Simulation summary

Q: What does DFT (PBE) give for AlSnCoRu [No. 99]?
A: The net magnetic moment is 0.1 μB per atom.